Simulation summary

We ran the study of a defect (r2SCAN, against HSE06's band edges, with one trapped carrier's self-interaction removed) on a H interstitial defect (H_i) in cubic indium phosphide (space group F-43m) and found that its defect formation energy at mid-gap under the most favorable growth conditions is 1.69 eV.